Calculated properties

rhombohedral NiCo [R-3m], (10-10) surface plane, 4.2 Å film
functional: PBEsol
work function φ: 4.8 eV

hexagonal CoRh [P-6m2], (11-20) surface plane, 9.2 Å film
functional: PBE
average DOS within approximately ±0.2 eV of the Fermi level: 1.265 states/eV per atom
spin polarisation in the vicinity of the Fermi level: -37.04 %
maximum local spin moment: 2.090 Bohr magnetons

tetragonal Li2CaSiO4 (lithium calcium orthosilicate) [I-42m], neutral Ca vacancy (VCa), 32-atom cell, from the pure elements
functional: rSCAN
remark: doubtful: it includes the strain energy of another functional's geometry
E_form: 10.0 eV

C54 titanium disilicide [Fddd], (001) surface plane, 10.6 Å film
functional: PBE
work function φ: 3.7 eV
measured: TiSi2 (Fddd): work function 3.95 eV

rhombohedral Sc2SnTe4 [R-3m], neutral Sc on the Sn site (ScSn), 28-atom cell
functional: rev-vdW-DF2
average outward relaxation of the first-neighbor shell around the defect: -0.135 angstrom
maximum host-atom displacement: 0.137 angstrom

Y2PCl3 [P4/mmm], S substituting for P, 1 in 4
functional: PBEsol
cell parameter a: 5.456 angstrom
c-axis length: 5.228 angstrom
mean dopant–neighbour distance over the 4 closest atoms: 2.769 angstrom
atomic volume change ΔΩ/Ω0: -0.606 %

tetragonal PbSn3Se2Te2 [I4/mmm]
functional: LDA
largest normal-mode wavenumber at the simulation cell's Brillouin-zone center: 116.2 cm^-1

CdZnTe2 [P3m1], neutral Zn vacancy, 36-atom cell, from the pure elements
functional: LDA
E_form: 2.1 eV

cubic SnCu4Mg [F-43m]
functional: WC
average DOS within approximately ±0.4 eV of the Fermi level: 0.195 states/eV per atom

hexagonal MoWSe4 [P-6m2], neutral W on the Mo site (WMo), 24-atom cell, from the pure elements
functional: vdW-DF-C09
remark: doubtful: it includes the strain energy of another functional's geometry
E_form: 0.5 eV

Sb2SeTe2 [Pm]
functional: rSCAN
remark: doubtful: it includes the strain energy of another functional's geometry
E_form: -0.2 eV/atom

AlInN2 [Cm]
functional: PBE0
calculated energy band gap: 3.2 eV
measured: Al0.5In0.5N (alloy, wurtzite, P63mc): optical gap 2.56 eV (film, sputtered on sapphire, degenerate n-type 10^20-10^21 cm-3, Burstein-Moss shifted)